LuMn2Sn2 (I4/mmm); PET-OMat-S (machine-learned potential) (remark: not the ground state); lowest Γ-point phonon frequency excluding acoustic modes (imaginary reported as negative) 58.41 cm-1
Rh3PtAl4 (Pmmm, #47); HSE06 hybrid DFT; lowest Γ-point phonon frequency excluding acoustic modes (imaginary reported as negative) 96.58 cm-1
Sr2Ti2SnO8 (C2/m, #12); LC-ωPBE; lowest Γ-point phonon frequency excluding acoustic modes (imaginary reported as negative) -43.73 cm-1
In2GaAl2As5 (I-4m2, #119); DFT (PBEsol); lowest Γ-point phonon frequency excluding acoustic modes (imaginary reported as negative) 46.63 cm-1